First-principles data

The (1 1 0) surface plane of cubic InN (7.1 Å thick) was studied in r2SCAN meta-GGA, where its mean distance to the nearest neighbour equals 2.109 Å, its distance between the film's outermost nuclei equals 5.387 Å and its shortest distance between two atoms equals 2.066 Å.